Calculations on a neutral Zr vacancy in a sheet of Zr3TiS8 (36-atom cell, from the pure elements) with MACE-MPA-0 (machine-learned potential) yield a ΔE_f of 5.77 eV. With DFT-HSE06, we obtain for neutral tellurium on the antimony site in a sheet of SnBiSbTe4 (28-atom cell, from the pure elements) (remark: doubtful: it includes the strain energy of another functional's geometry) a ΔE_f of 1.15 eV. With DFT-r2SCAN, we obtain for neutral titanium on the molybdenum site (site 1 of 2) in WTiMo2Te8 (No. 1) (24-atom cell, from the pure elements) (remark: doubtful: it includes the strain energy of another functional's geometry) a ΔE_f of -0.66 eV. Calculations on a neutral indium-site vacancy (site 3 of 3) in In5P3Sb2 (No. 5) (40-atom cell, from the pure elements) with DFT-HSE06 (remark: doubtful: it includes the strain energy of another functional's geometry) yield a ΔE_f of 4.31 eV. With r2SCAN+D3(BJ), we obtain for a neutral Se vacancy (site 3 of 10) in Ta2TiPt2Se10 (P1) (30-atom cell, from the pure elements) a ΔE_f of 1.87 eV. Calculations on a neutral rubidium self-interstitial in Rb3RhF6 (No. 2) (30-atom cell, from the pure elements) with r2SCAN+D3(BJ) yield a ΔE_f of -0.65 eV. Calculations on a neutral Si vacancy (site 2 of 4) in Si7C3 (I-4m2) (50-atom cell, C-rich) with DFT-HSE06 (remark: doubtful: it includes the strain energy of another functional's geometry) yield a ΔE_f of -2.94 eV. Calculations on a neutral arsenic-site vacancy in SrAs (No. 71) (32-atom cell, Sr-rich) with DFT (LDA) (remark: doubtful: it includes the strain energy of another functional's geometry) yield a ΔE_f of -0.31 eV. Calculations on neutral indium on the gallium site (site 4 of 5) in InGa5Al2P8 (No. 6) (32-atom cell, from the pure elements) with optB88-vdW (remark: doubtful: it includes the strain energy of another functional's geometry) yield a ΔE_f of 0.77 eV. Calculations on a neutral molybdenum-site vacancy (site 1 of 2) in NbMo2ReS8 (No. 25) (24-atom cell, from the pure elements) with PET-OMAD-S (machine-learned potential) (remark: doubtful: it includes the strain energy of another functional's geometry) yield a ΔE_f of 4.79 eV. With DFT-r2SCAN, we obtain for a neutral germanium-site vacancy (site 1 of 3) in Sr2PtZn3Ge4 (No. 115) (30-atom cell, from the pure elements) a ΔE_f of 0.30 eV. With DFT-r2SCAN, we obtain for a neutral aluminum-site vacancy in Heusler V3Al (32-atom cell, V-rich) a ΔE_f of 2.28 eV.